CsGaP(100) surface (space group #71), 7.7 Å film by LDA (remark: doubtful: it includes the strain energy of another functional's geometry) -> surface energy 0.77 J/m2
Mg₃Y₃IrPt₂(101̄0) surface (space group #189), 18.9 Å film by GGA-PBEsol -> surface energy 1.29 J/m2
Ta₅Mo₂(001) surface (space group #12), 14.3 Å film by EAM (force field) -> surface energy 2.55 J/m2
IrIn₃(001) surface (space group #63), 8.7 Å film by r²SCAN+D3(BJ)-ATM -> surface energy 1.05 J/m2
Ti₄AuAsN₂(112̄0) surface (space group #187), 7.7 Å film by GGA-PBEsol -> surface energy 1.99 J/m2
MnFeSi(101̄0) surface (space group #189), 5.5 Å film by HSE06 (remark: doubtful: it includes the strain energy of another functional's geometry) -> surface energy 1.89 J/m2
Hf₂ZrNbN₄(112̄0) surface (space group #166), 4.7 Å film by HSE06 (remark: doubtful: it includes the strain energy of another functional's geometry) -> surface energy 2.83 J/m2
FeCo₃Ge(001) surface (space group #63), 7.9 Å film by HSE06 (remark: doubtful: it includes the strain energy of another functional's geometry) -> surface energy 1.86 J/m2
TaRh2 (space group Cmmm), (010) surface, 17.9 Å film by PET-OMat-S (machine-learned potential) -> surface energy 2.63 J/m2
ZnTe (space group P63mc), (10-10) surface, 11.1 Å film by LDA (remark: doubtful: it includes the strain energy of another functional's geometry) -> surface energy 0.45 J/m2; vs measured: ZnTe (F-43m): surface energy 0.56 J/m² ((110) face, fracture energy, fracture experiments)
MgLa₂Al(110) surface (space group #225), 10.8 Å film by GGA-PBEsol -> surface energy 0.92 J/m2
K2CuNbSe4 (space group Fddd), (010) surface, 6.7 Å film by BEEF-vdW (remark: doubtful: it includes the strain energy of another functional's geometry) -> surface energy 0.26 J/m2
Zr₂Co₂Au(100) surface (space group #127), 3.4 Å film by r²SCAN -> surface energy 1.78 J/m2
ScZrGe (space group P4/nmm), (001) surface, 7.5 Å film by HISS (remark: doubtful: it includes the strain energy of another functional's geometry) -> surface energy 1.03 J/m2
Ba2P (space group Fd-3m), (001) surface, 16.4 Å film by r²SCAN -> surface energy 0.33 J/m2
Fr₂WBr₆(111) surface (space group #225), 6.2 Å film by GGA-PBEsol -> surface energy 0.08 J/m2
PdCu2Al (space group F-43m), (110) surface, 4.2 Å film by EAM (force field) -> surface energy 1.39 J/m2
RbK₂Bi(112̄0) surface (space group #187), 12.4 Å film by r²SCAN -> surface energy 0.25 J/m2
Ca3PdIn3Sn2 (space group P-62m), (10-10) surface, 19.6 Å film by HSE06 (remark: doubtful: it includes the strain energy of another functional's geometry) -> surface energy 0.79 J/m2
Gd₂CoAl₄Ge₂(100) surface (space group #139), 6.2 Å film by PET-OMat-S (machine-learned potential) -> surface energy 1.39 J/m2
PdAu₄Al(010) surface (space group #38), 4.0 Å film by r²SCAN (remark: doubtful: it includes the strain energy of another functional's geometry) -> surface energy 1.17 J/m2
Pb3SnS4 (space group C2/m), (010) surface, 8.3 Å film by MACE-MPA-0 (machine-learned potential) -> surface energy 0.17 J/m2
Ti₄Ga₅Sn(110) surface (space group #83), 4.5 Å film by HSEsol (remark: doubtful: it includes the strain energy of another functional's geometry) -> surface energy 2.18 J/m2
CoNi2Sn4 (space group C2/m), (110) surface, 11.3 Å film by r²SCAN -> surface energy 1.23 J/m2
Mg₃Sc₃Pd₂Au(101̄0) surface (space group #189), 6.2 Å film by r²SCAN -> surface energy 1.28 J/m2
TaWGe(101̄0) surface (space group #189), 12.2 Å film by GGA-PBEsol -> surface energy 2.66 J/m2
YGe(100) surface (space group #62), 7.9 Å film by GGA-PBEsol -> surface energy 1.69 J/m2
Ir₃PtAl₄(110) surface (space group #123), 6.2 Å film by GGA-PBEsol -> surface energy 2.28 J/m2
Sc₆Rh₅Ge(001) surface (space group #71), 6.8 Å film by HSE06 (remark: doubtful: it includes the strain energy of another functional's geometry) -> surface energy 1.63 J/m2
PtPd4Bi (space group C2/m), (100) surface, 9.3 Å film by HSE06 (remark: doubtful: it includes the strain energy of another functional's geometry) -> surface energy 1.06 J/m2
Ti₄C₃Bi(112̄0) surface (space group #166), 7.9 Å film by r²SCAN -> surface energy 2.27 J/m2
Nb₂RuTe₄(110) surface (space group #12), 3.5 Å film by HSE06 (remark: doubtful: it includes the strain energy of another functional's geometry) -> surface energy 0.85 J/m2